Calculated properties

r2SCAN predicts that NaThReH<sub>6</sub> (sodium thorium rhenium hydride) (F-43m) has a density of 7.91 g/cm³, an energy above competing phases of -61 meV/atom and a cohesive energy of 3.63 eV/atom.
r2SCAN+U gives CrLiBO<sub>3</sub> (P-1) a density of 3.33 g/cm³ and an energy above competing phases of 111 meV/atom.
r2SCAN gives PaGe<sub>2</sub>Si (P4<sub>2</sub>/mmc) a density of 9.01 g/cm³, an energy above competing phases of 35 meV/atom, a cohesive energy of 5.07 eV/atom and a states at Fermi level of 0.61 per eV per atom.
rev-vdW-DF2 predicts that TlBiTe2 (R-3m) has a density of 7.89 g/cm³ and an energy above competing phases of -38 meV/atom. Measurements on it find a density of 8.15 g/cm³ (X-ray density).
PBE predicts that Hf2SiO6 (P-1) (no spin) has a density of 7.98 g/cm³ and a cohesive energy of 7.16 eV/atom.
r2SCAN predicts that zinc pyroarsenate (C2/m) has a density of 4.99 g/cm³, an energy above competing phases of 10 meV/atom and a cohesive energy of 4.07 eV/atom.
r2SCAN+U gives AcCoO3 (C2/c) a density of 9.23 g/cm³.
r2SCAN+rVV10 gives NaInS<sub>2</sub> (sodium indium sulfide) (I4<sub>1</sub>/amd) a density of 4.07 g/cm³, an energy above competing phases of 65 meV/atom and a cohesive energy of 3.54 eV/atom.